Formula  Space group  Functional  Result
C₁₄H₁₁N₃O₅  P1̄  HSE06 hybrid DFT  calculated direct gap Eg^dir 2.92 eV; calculated fundamental gap including spin–orbit effects 2.85 eV
ScRh2Sn2  Pmmn  r2SCAN meta-GGA  Drude plasma energy ħΩ_p 3.80 eV; √⟨v_F²⟩ 5.95 ×10⁵ m/s; ρλ 21.7 ×10⁻¹⁶ Ω m²; minimum plasma frequency 2.59 eV; largest principal plasma frequency 4.50 eV; product of bulk resistivity and mean free path (ρ0λ) along the optimal axis 16.1 ×10⁻¹⁶ Ω m²